First-principles data

According to LDA, MgO₂Sn [#74] (+1% axial strain in the [010] direction) has an average volume per atom of 16.1 Å³ per atom. At the PBEsol+D3(BJ) level, Ag₂F₅Li₃ [#71] shows an electron effective mass m* of 0.86 mₑ. At the MACE-MPA-0 (machine-learned potential) level, pyrite-type PtSb2 [Pa-3] shows a bulk modulus K of 93 GPa. At the r²SCAN level, CaO₈PbPt₃ [#160] (+3% axial strain in the [112̄0] direction) shows a calculated Eg (direct) of 0.735 eV.